Computed values

| Crystal | Space group | Case | Theory | Remark | Result |
|---|---|---|---|---|---|
| indium zinc oxide (amorphous, 1 In per 2 Zn) | - | nearest metal to an H on metal at interstitial H (charge -1) | HSE06 ΔSCF on r²SCAN geometries | not checked against measurements; a learned potential made the glass; without the cell's charged background, about 0.2 eV higher per unit of positive charge; most sites probably have a lower form | core-level In 3d binding-energy shift (relative to its element's mean in the defect-free film, mean over 4 sites where that is In) -0.18 eV; core-level In 3d binding-energy shift (relative to its element's mean in the defect-free film, lowest of 4 sites where that is In) -0.33 eV; core-level In 3d binding-energy shift (relative to its element's mean in the defect-free film, highest of 4 sites where that is In) 0.11 eV |
| HfF4(-111) | - | reaction Hf* + 4 F* + 4 Hhfac(g) → Hf vacancy + Hf(hfac)4(g) + 4 HF(g) at a top Hf atom (originally bonded to 6 F), 1.78 nm^2 surface supercell | RPBE//r²SCAN+rVV10 | r2SCAN+rVV10 missed its lab check on which materials etch | overall reaction energy per atom removed 2.47 eV |
| GaP | - | hydrogen interstitial neighboring nitrogen incorporated on the phosphorus sublattice, charge 0, spin 1/2, about C3v symmetry, nucleus: Ga with 4 P at 2.35 to 2.36 Å, 3.7 Å from the atom with the most spin, mean of 3 alike | r²SCAN on HSE06 geometries | the isotropic part lacks core polarization; in a test radical the isotropic part was over 25% off the all-electron value | isotropic ⁶⁹Ga hyperfine coupling a 114 MHz; axial ⁶⁹Ga hyperfine coupling b (A∥ = a + 2b) 5.40 MHz |
| Mg3CdTe4 | P-43m | C on Mg's site, an ordered alloy, with the pure elements as reservoirs | HSE06 | not checked against measurements | formation energy with Fermi level in mid gap 7.35 eV; most stable charge with Fermi level in mid gap 0.00 e; formation energy with Fermi level at valence band top (charge +2) 5.57 eV; formation energy with Fermi level at valence band top (charge +1) 6.27 eV; formation energy with Fermi level at valence band top (charge 0) 7.35 eV; formation energy with Fermi level at valence band top (charge -1) 9.44 eV |
| substrate-free (0001) slab of 6 cation planes cut from hexagonal La2O3 (space group P-3m1) | - | Al-doped, 1 Al for La per 53 Å² cell, dopants in the topmost cation plane, bare, 2 × 2 lateral supercell, indexing cell 3.9 × 3.9 × 6.1 Å | PBEsol on r²SCAN+rVV10 geometries | not checked against measurements; includes a lasting rearrangement of the host | solution energy (taking up corundum and giving off hexagonal La2O3) 0.870 eV per Al; change on doping in the vacuum-level step (face near the dopants minus far face) -1.29 eV |
| reaction 2 Ni(s) + O2(g) → 2 NiO(s) | - | - | optB88-vdW//rev-vdW-DF2 | not checked against measurements | electronic reaction energy -3.40 eV; reaction free energy with each gas at 1 bar (200 °C) -2.54 eV; reaction free energy with each gas at 1 bar (300 °C) -2.37 eV; reaction free energy with each gas at 1 bar (400 °C) -2.20 eV |
| O monovacancy close to the am-SiO2/beta-Ga2O3(-201) heterointerface | - | 1.7 Å into the β-Ga2O3 from interface 1, total charge +2, reaction: H in the O vacancy + H on a nearby anion → the vacancy + H2 | r²SCAN + harmonic transition-state theory | one path at one site in one model; only H's modes are counted; no tunnelling; not checked against measurements | kinetic isotope effect on the reverse rate, hydrogen over deuterium (at 125 °C) 2.2; kinetic isotope effect on the reverse rate, hydrogen over deuterium (at 400 °C) 2.0 |
| Si dangling bond (backed by two O and one Si) with added NH2 near the interface of SiO2 on Si0.75Ge0.25(110) strained to Si | - | 1.4 Å deep in a-SiO2, measured from interface 1 | HISS | one site in one model; the site was built around H, so may be tight; a lower structure may be missing; not checked against measurements | binding energy (positive if bound) relative to a free NH2 radical (charge 0 before and after) 4.46 eV; binding energy (positive if bound) relative to a free NH2 radical (Fermi level at the VBM of Si0.75Ge0.25) 3.98 eV; binding energy (positive if bound) relative to a free NH2 radical (Fermi level at mid-gap of Si0.75Ge0.25) 4.46 eV; binding energy (positive if bound) relative to a free NH2 radical (Fermi level at the CBM of Si0.75Ge0.25) 4.46 eV |
| wurtzite AlN | P63mc | Ca on Al's site next to Ca on Al's site, charge -1, spin 1/2, about Cs symmetry, nucleus: Al with 4 N at 1.87 to 1.90 Å, 4.5 Å from the atom with the most spin, mean of 2 alike | r²SCAN on HSE06 geometries | the sign means little, as η is near 1 | quadrupole coupling eQVzz/h of ²⁷Al -2.29 MHz |
| amorphous form of InGaZnO4 | - | O atom (bonded to 2 In and 1 Zn; to 3 In and 1 Zn without the defect; 3.85 Å from the defect) at an O vacancy with one H 4.0 Å away (charge -1; as H on metal; the missing O was bonded to 1 In, 1 Ga and 1 Zn; the metals nearest to the vacant site are Ga at 1.4 Å, In at 1.7 Å, Zn at 2.2 Å, Zn at 3.3 Å and In at 3.5 Å) | r2SCAN | not checked against measurements; a learned potential made the glass; metals trap two of the electrons, and in HSE06 such forms are almost never as stable as charge +1; without the cell's charged background, about 0.2 eV higher per unit of positive charge; with the core hole its sign may differ | initial-state O 1s binding-energy shift (relative to its element's mean in the defect-free film) -0.35 eV; initial-state O 1s binding-energy shift (relative to the same atom without the defect) -0.14 eV |
| bulk GaSb (F-43m) in which 3.12% of the gallium sites are occupied by aluminum (impurity density 5.5×10²⁰ cm⁻³) | - | neutral dopant repeated periodically, cell clamped at the dopant-free r2SCAN+rVV10 lattice, SO coupling ignored | LAK on r²SCAN geometries | not checked against measurements | shift of the valence band edge on doping (aligned at the host's cores) -0.011 eV; spectral weight kept by the valence band edge 100 %; share of the valence band edge on Al 0.4 %; shift of the conduction band edge on doping (aligned at the host's cores) 0.035 eV; spectral weight kept by the conduction band edge 98 %; share of the conduction band edge on Al 0.4 % |
| gaseous Sn(SiH3) | - | name: (silyl)tin | binary-encounter-Bethe (BEB) theory on Hartree-Fock orbitals with an ωB97M-V threshold | this method missed its lab check | peak total electron-impact ionization cross section 10.0 Å² |
| the reaction HCOOH* → COOH* + H* on Ir(211) precovered with 1.6 hfac per nm² | - | 1.82 nm² cell, hfac: hexafluoroacetylacetonate | harmonic transition-state theory on optB88-vdW//rev-vdW-DF2 | the same calculation in rev-vdW-DF2 missed its lab check on clean surfaces' barriers; the barrier may be too high, as the path starts above the reactants' lowest state; the path may rise further; any barrier to entering the layer is left out; only an estimate, as no saddle converged | log10 of the reaction probability per collision from the gas (300 °C, if the layer doesn't block it) 0.0 |
| SiH3N(CH3)2 on Si-terminated CoSi2(111) with 6.3 preadsorbed CH2CHCH2 per nm² | - | cell cross-section 1.12 nm^2 | rev-vdW-DF2 | this method missed its lab check on clean surfaces; the surface itself rearranges; the search may have missed a lower arrangement of the layer | adsorption energy (negative if bound) -0.40 eV |
| aqueous cleavage of the Si-O bond of Si(NH2)(OH)2-OSiH3 (a cluster model of silicon oxynitride) by HO2⁻ (keeping its O-O bond) | - | explicit solvation by 3 further H2O, 1 mol dm⁻³ etchant, by an associative mechanism | LC-ωPBE-D3(BJ)/SMD//B3LYP-D4 | this method missed its lab check | Gibbs energy of the third intermediate relative to the separated reactants (adduct, 25 °C) 0.1 kJ/mol; Gibbs energy of the fourth transition state relative to the separated reactants (Si-O breaks, 25 °C) 37.8 kJ/mol; Gibbs energy of the product complex relative to the separated reactants (25 °C) -21.9 kJ/mol |
| pristine AlAs(110) | - | reaction GeH4(g) → GeH3* + H* (dissociative adsorption; GeH3 goes to the Al atom and H to the As atom) at two bonded surface atoms (bare Al and bare As), slab area 1.36 nm² per cell | HSE06-D3(BJ)//r²SCAN+rVV10 | not checked against measurements | adsorption energy before reaction (negative if bound) -0.57 eV; reaction energy (from the separated reactants to the product) -0.17 eV; reaction energy (from the separated reactants to the product, at the best site found) -0.98 eV |
| Ir_i in amorphous La2O3 | - | cell average, taking the minimum-energy configuration from each cell | r²SCAN+rVV10 on r²SCAN geometries | not checked against measurements; a learned potential made the glass; charge or spin leaves the guest in some cells; an electronic state is unsure | transition level above valence band (0/-1) 2.56 eV |
| indium zinc oxide (amorphous, 2 In per 1 Zn) | - | In atom (neighbours O at 2.11, 2.11, 2.18, 2.19 and 2.32 Å; H at 1.97 Å; nearest metal In at 3.22 Å; 1.97 Å from the defect) at an O vacancy holding one H (charge -1; as H on metal; the missing O was bonded to 3 In; nearest metals In at 1.7 Å, In at 2.3 Å, In at 2.5 Å, In at 3.0 Å and In at 3.0 Å) | HSE06 ΔSCF on r²SCAN geometries | not checked against measurements; a learned potential made the glass; the structure isn't a minimum in HSE06; it may ionize in a larger cell; metals trap two of the electrons, and in HSE06 such forms are almost never as stable as charge +1; without the cell's charged background, about 0.2 eV higher per unit of positive charge | core-level In 3d binding-energy shift (relative to its element's mean in the defect-free film) 0.03 eV |
| InAl7N8 | Cm | potassium interstitial, chemically ordered alloy | HSE06 | - | distance from the K atom to its nearest neighbour, N (charge +1) 2.19 Å |
| CHCCHC* → CCHCC* + H* on θ-CuAl2(101) (Al/Cu-terminated) | - | - | harmonic transition-state theory on RPBE//rev-vdW-DF2 | - | log10 of the forward rate constant in s⁻¹ (200 °C) -2.6; log10 of the forward rate constant in s⁻¹ (300 °C) 0.2; log10 of the forward rate constant in s⁻¹ (400 °C) 2.2; log10 of the backward rate constant in s⁻¹ (300 °C, per site at unit coverages) 3.7 |
| TiB2 | P6/mmm | vacancy-assisted zirconium migration, substitutional on the Ti site, paired with V_Ti | r2SCAN | not checked against measurements; activation energies built on it missed their lab check | migration barrier (within the (001) plane) 6.37 eV; upper bound on the migration barrier (in all three dimensions) 11.05 eV; top of the highest hop in which the guest moves (above the lowest guest-vacancy pair) 6.37 eV |
| a shorted capacitor of polar (Pca21) Hf0.5Zr0.5O2 (001) between RuAl(110) electrodes | - | 8 cation planes thick, ordered alloy, CsCl-type RuAl strained to fit the film, abrupt single-domain model, polarization counted from cubic fluorite, with 1/2 O removed and 1/2 N added for each outermost cation at its top interface | RPBE on r²SCAN+rVV10 geometries | not checked against measurements; such voltages were far off in lab checks, mostly with the wrong sign | built-in voltage (top electron barrier minus bottom, at zero displacement field) 0.01 V |
| F loss from WOF4* to give WOF3* and F* on the Si-terminated (112) facet of tetragonal-phase WSi2 already carrying 7.2 H adatoms per nm² | - | cell cross-section 1.24 nm^2 | optB88-vdW//rev-vdW-DF2 | the same calculation in rev-vdW-DF2 missed its lab check on clean surfaces' barriers; the barrier may be too high, as the path starts above the reactants' lowest state; the layer rearranges into a higher form than its reference, and a lower one may exist; any barrier to entering the layer is left out | energy of the transition state relative to the gas-phase reactant 0.06 eV |
| bare GaN(10-10) surface | - | ordered monolayer of the thiol C11H25NS (R-SH → RS* + H*, R = 11-aminoundecyl, H* on a surface anion), areal density 3.04 nm⁻², 1-molecule supercell | optB88-vdW on rev-vdW-DF2 geometries | not checked against measurements | reaction energy per molecule (from the uncoated surface and the gas, negative if favourable) -4.11 eV |
| OH-terminated α-cristobalite SiO2(101) with 4.9 single Si-OH groups per nm² | - | band of the bend of CH bonded to two C and Ir (the 4th highest in wavenumber of 8 such; one mode per cell) at the reacting site after the step O-H* + Ir(EtCp)(cod) → O-Ir(cod)* + EtCpH (cod = 1,5-cyclooctadiene), supercell cross-section 1.6 nm² | r²SCAN+rVV10 | such values missed their lab check in r2SCAN+rVV10; the product may have lower forms | harmonic wavenumber 1029 cm-1 |
| C | Fd-3m | native carbon interstitial neighboring a substitutional aluminum dopant, charge -2, Cs symmetry, local vibrational mode: the 2nd highest of 5 found about its light atoms | r2SCAN | the defect has a further local mode, which wasn't calculated | harmonic wavenumber 1610 cm-1; harmonic wavenumber (¹³C in place of ¹²C at the defect's C) 1577 cm-1 |
| diamond cubic Si | Fd-3m | N on Si's site next to interstitial O, net spin 1 μB at charge 0 and 0 μB at charge -1 | HISS | - | mass-weighted displacement ΔQ between the charge states (0/-1) 2.04 amu^½ Å; largest displacement of an atom between the charge states (0/-1) 0.28 Å |
| β-Si3N4 | P6_3/m | carbon incorporated on the silicon sublattice neighboring carbon incorporated on the silicon sublattice, total spin moment of 0 μB in the -2 charge state and 1 μB in the -3 charge state, with a metastable structure in the -2 charge state | DD-r²SCAN | it has rearranged away from the named sites; one charge is never the lowest (negative U); other motions may carry the capture; the carrier changes its orbital on the way; one vibration describes it poorly; such barriers missed their lab check, and real ones can be far lower | Marcus capture barrier (hole capture at charge -3) 0.40 eV |
| the gas-phase dissociative electron attachment e⁻ + SiF3(StBu) → SiF2(StBu) + F⁻ | - | - | CCSD(T)//ωB97X-D3(BJ) | not checked against measurements | thermochemical threshold energy at 0 K 3.60 eV |
| SiBrCH3* fragmentation step giving CH3* + SiBr* on an Mo(110) slab | - | - | rev-vdW-DF2 | this method missed its lab check | activation barrier from the adsorbed reactant 0.35 eV |
| hydroxylated monoclinic HfO2(-111), with 2.3 terminal OH and 2.3 bridging OH per nm² | - | reaction O-TaCl4* + H2O → O-TaCl3(OH)* + HCl (co-reactant's ligand exchange; following O-H* + TaCl5 → O-TaCl4* + HCl; the grafted Ta is bonded to two O of the surface), 1.31 nm² cell | r²SCAN+rVV10 | the reference surface relaxed to a lower form; the saddle covers only part of the step; the surface rearranged as it relaxed; charges from the smooth valence density | Bader charge of the reacting Hf atom at the transition state 2.64 e; Bader charge of the reacting Ta atom at the transition state 2.70 e; Bader charge of the reacting Cl atom at the transition state -0.65 e |
| second transition state in the aqueous cleavage of the Ge-O bond of Ge(OH)3-OH by H2O2 (keeping its O-O bond) | - | 3 further explicit waters, etchant at 1 mol/L, associative path; at this point: H transfer | ωB97M-V/SMD//B3LYP-D4 | - | Ge-O Wiberg bond order (bond to the leaving group) 0.70 |